First-principles data

## Ba$_2$Ca$_2$Ag$_3$AuBi$_4$ in Cm
HSE results
remark: doubtful: it includes the strain energy of another functional's geometry
energy of mixing from BaCaAu2Bi2 and BaCaAg2Bi2 in the P-3m1 structure: -1.158 meV/atom

## BaCaAgAuBi2 in C2/m
HSE results
remark: doubtful: it includes the strain energy of another functional's geometry
energy of mixing from BaCaAu2Bi2 and BaCaAg2Bi2 in the P-3m1 structure: 5.346 meV/atom